DFT results

tetragonal RhSn2 in I4/mcm / DFT (LDA) (remark: doubtful: it includes the strain energy of another functional's geometry) / formation energy: -0.4 eV atom⁻¹
orthorhombic Co4Ru2NiPdCu6 in Amm2 / r2SCAN+rVV10 (remark: doubtful: it includes the strain energy of another functional's geometry) / formation energy: 0.1 eV atom⁻¹